Sc in place of one Si atom 4.6 Å below the Si/Ti-terminated C54-TiSi2(131) surface, axes a < b < c by rev-vdW-DF2 (remark: this method missed its lab check on pure metals) -> E_sub (Sc replacing Si, solid Sc and Si as references) 0.97 eV